DFT results

Within r2SCAN, Si: the Si(001) surface with 1 C, 2 O and 3 H added, structure cddf4f is found to have an E_rel (start = 0) of -0.36 eV.